Simulation summary

Formula & Case & Theory & Remark & Net spin moment of the cell [μB] \\
\hline
CdI2-type tin(IV) selenide & Ga at the Sn position, 1 in 9 & PBEsol0 & doubtful & 1 \\